Computed values

OsO4 [I-42m], at a pressure of 1 GPa | rev-vdW-DF2 (remark: doubtful) | hole mass (harmonic mean over directions): 4.078 m_e
O1-NiO2 [P-3m1], uniaxially strained by +0.8% along [1-100] | r²SCAN+rVV10 (remark: doubtful) | hole mass (harmonic mean over directions): 3.207 m_e
C7H5NS5 [P-1] | rVV10 (remark: doubtful: the cells may differ in a second way, such as a distortion that only some of them made, so their differences needn't come from the stated change) | hole mass (harmonic mean over directions): 1.690 m_e
Ca2AuO2Cl [R-3m], -2% biaxial strain parallel to (0001) | r2SCAN (remark: doubtful) | hole mass (harmonic mean over directions): 0.800 m_e